When rutile SnO2 (+3% (100) biaxial strain) is calculated with rigid-ion Morse (force field), the total energy per atom referenced to zero strain is 20.63 meV/atom and the avg. in-plane stress (+ = tension) is 8.950 GPa.
We ran r2SCAN+D3(BJ)-ATM on tetragonal TaAs (I41md) ([100] axis strained uniaxially by +2%) and found that its total energy per atom referenced to zero strain is 3.791 meV/atom and its uniaxial stress (tension positive) is 3.832 GPa.
We ran r²SCAN on cubic Y2Si2O7 (Fd-3m) ([110] axis strained uniaxially by +0.5%) and found that its total energy per atom referenced to zero strain is 0.238 meV/atom and its uniaxial stress (tension positive) is 1.753 GPa.
We ran SevenNet-l3i5 (machine-learned potential) on orthorhombic Ag12CuAu (Cmmm) ([100] axis strained uniaxially by +1%) and found that its total energy per atom referenced to zero strain is 0.230 meV/atom and its uniaxial stress (tension positive) is 0.426 GPa.
When HgCd3Se2Te2 (R3m) (-3% biaxial strain in the (10-10) plane, other dimensions held) is calculated with Stillinger-Weber (force field), the total energy per atom referenced to zero strain is 19.82 meV/atom and the avg. in-plane stress (+ = tension) is -3.613 GPa.
When MgCd3SeTe3 (P3m1) (-3.6% biaxial strain in the (0001) plane) is calculated with PET-OMat-S (machine-learned potential), the total energy per atom referenced to zero strain is 18.97 meV/atom and the avg. in-plane stress (+ = tension) is -2.525 GPa.
We ran optPBE-vdW on PdGeS (Pca21) (+1.5% biaxial strain in the (010) plane) and found that its total energy per atom referenced to zero strain is 5.160 meV/atom and its avg. in-plane stress (+ = tension) is 3.106 GPa.
When tetragonal AgCuInGaSe4 (I-4) (+1% (100) biaxial strain) is calculated with SOGGA, the total energy per atom referenced to zero strain is 0.821 meV/atom and the avg. in-plane stress (+ = tension) is 0.568 GPa.